DFT results

Within PBE, the (100) surface of YSc2Al2N5 (space group C2/m) (4.6 Å film) is found to have a WF of 4.9 eV.
Experiment gives Mg (P63/mmc) a mean surface energy of 0.79 J/m². Within LDA, the (0001) facet of Mg (space group R-3m, rhombohedral) (13.0 Å thick film) (remark: doubtful: it includes the strain energy of another functional's geometry) is found to have an E_surf of 0.6 J/m².
Within PBEsol, hcp Ag (space group P63/mmc) is found to have a D(E) averaged from about 0.2 eV below to about 0.2 eV above E_F of 0.296 states/eV per atom and a ⟨v_F⟩ of 12.98 10⁵ m/s.
Within PW91, B2 NiAl (space group Pm-3m) is found to have a D(E) averaged from about 0.2 eV below to about 0.2 eV above E_F of 0.420 states/eV per atom and a ⟨v_F⟩ of 7.015 10⁵ m/s.
Zr substituting for Ti in TiNbO4 (space group Pmma) (1 in 4) was studied in r2SCAN, where its ΔE_sub equals -0.5 eV.
NbTiCN (space group P-6m2, hexagonal) was studied in PBEsol, where its E_form equals -1.1 eV/atom.
Within PBE, a N-on-O substitution (3-fold site) in WZnO4 (space group P2/c, monoclinic) (12.5% N doping) is found to have a net spin magnetisation per cell of 1 Bohr magnetons and a highest spin moment of any atom of 0.272 Bohr magnetons.
Within PBE, CuPt-ordered GaInSb2 (space group R3m, rhombohedral) is found to have a volume per atom of 33 Å^3/atom.
Within r2SCAN0, a neutral missing N atom (site 2 of 8) in Zn4Si3GeN8 (space group P1, triclinic) (calculated in a cell of 32 atoms) (remark: doubtful) is found to have a calculated max. energy gap near E_F of 2.198 eV.
Within MACE-MPA-0 (machine-learned potential), Ti4CaSrBa2O12 (space group I4/mmm, tetragonal) is found to have a bulk modulus K of 174 GPa.
A neutral native In interstitial in Al3Ga2InN6 (space group P3m1, trigonal) (36-atom cell, chemical potentials of the pure elements) was studied in PBE+D3(BJ) (remark: doubtful: it includes the strain energy of another functional's geometry), where its energy of formation equals 7.0 eV.
A P-on-Se substitution in VWS2Se2 (space group P-6m2, hexagonal) (site fraction 1/8) was studied in PBE+D3(BJ), where its a-axis lattice constant equals 3.195 Å, its c-axis length equals 12.24 Å, its average nearest-neighbor distance at the 3-coordinate dopant site equals 2.328 Å and its per-atom volume change ΔV/V_0 equals -1.200 %.
As measured, undoped Al2SiO5 (kyanite, P-1) has a band gap of 9.4 eV (300 K, normal-incidence specular reflectance). A neutral missing Si atom (site 1 of 2) in kyanite (Al2SiO5) (space group P-1, triclinic) (calculated in a cell of 32 atoms) was studied in HSE06, where its calculated max. energy gap near E_F equals 3.609 eV, its calculated energy separation between the highest filled and lowest empty states equals 2.736 eV, its net spin magnetisation per cell equals 4 Bohr magnetons and its highest spin moment of any atom equals 0.747 Bohr magnetons.
An As-on-S substitution in Cd2MgSSe2 (space group Imm2, orthorhombic) (at a (001) biaxial strain of -1.2% (ordered structure's axes), site fraction 1/5) was studied in LDA, where its calculated max. energy gap near E_F equals 0.843 eV and its calculated energy separation between the highest filled and lowest empty states equals 0.000 eV.
A Bi-on-Te substitution (site 3 of 4) in MoW3Te8 (space group Pmm2, orthorhombic) (site fraction 1/16) was studied in r2SCAN+D3(BJ), where its ΔE_sub equals 1.6 eV.
Within PBE+D3(BJ), a neutral missing Se atom in Cu2SeTe (space group Pmm2, orthorhombic) (32-atom cell, chemical potentials of the pure elements) is found to have an energy of formation of 1.0 eV.